## near-interface O interstitial in SiO2/Si(110), 2.0 Å into the Si from interface 1, bonded to 2 Si at charge 0
r²SCAN results
remark: one site in one model; shallow levels aren't counted
stable charge state throughout the Si band gap: 0.00 e